{"compound": "hexagonal silicon carbide", "space_group": "P6₃mc", "system": "extrinsic stacking fault (ESF) on (0001), repeat distance 53 Å", "method": "HSE06 on r2SCAN geometries", "calculated band gap narrowing [eV]": 0.593, "valence band edge relative to the perfect crystal's [eV]": 0.072, "conduction band edge relative to the perfect crystal's [eV]": -0.521, "calculated band gap without the fault [eV]": 3.160}
{"compound": "hexagonal indium nitride", "space_group": "P6₃mc", "system": "prismatic-plane stacking fault on (112̄0), fault vector 1/2[11̄01], fault spacing 30 Å", "method": "TASK on r2SCAN geometries", "remark": "not checked against measurements; a shift away from the gap comes only from the repetition", "calculated band gap narrowing [eV]": 0.026, "valence band edge relative to the perfect crystal's [eV]": 0.046, "conduction band edge relative to the perfect crystal's [eV]": 0.019}